crystal, symmetry, theory, remark, mixing enthalpy with respect to Pbam Cs2PdTe2 and Pbam Cs2PdSe2 [meV atom⁻¹]
Cs4Pd2TeSe3, Pm, HSE06, doubtful: the cell and its end members may not have kept one structure, 7.220